Simulation summary

At the DFT-PBEsol level, Cd2PbHgSTe3 (#6) shows a G_H of 5.52 GPa, an E_Hill of 15.82 GPa, a maximum zone-centre vibrational frequency of the computational cell of 261.5 1/cm, a Hill-averaged Poisson ratio of 0.433, a longitudinal acoustic velocity (polycrystalline average) of 2.728 km/s and a transverse elastic wave velocity in the polycrystal of 0.934 km/s. At the PET-MAD-S 1.6 (machine-learned potential) level, NbRu5Si4 (#123) shows a G_H of 100.2 GPa, an E_Hill of 261.4 GPa, a single-crystal elastic constant C11 of 395.2 GPa, a single-crystal elastic constant C12 of 130.8 GPa, a single-crystal elastic constant C13 of 145.5 GPa and a single-crystal elastic constant C33 of 371.2 GPa. At the PET-OMat-S (machine-learned potential) level, EuLaPd2Sb2 (P-3m1) shows a G_H of 25.54 GPa, an E_Hill of 67.60 GPa, a single-crystal elastic constant C11 of 133.8 GPa, a single-crystal elastic constant C12 of 84.69 GPa, a single-crystal elastic constant C13 of 40.24 GPa and a single-crystal elastic constant C33 of 58.38 GPa. At the PET-OMat-S (machine-learned potential) level, Ir2RhCu (#25) shows a G_H of 120.5 GPa, an E_Hill of 312.8 GPa, a Hill-averaged Poisson ratio of 0.298, a longitudinal acoustic velocity (polycrystalline average) of 5.026 km/s, a transverse elastic wave velocity in the polycrystal of 2.697 km/s and a Debye temperature from elastic wave velocities of 373.8 K.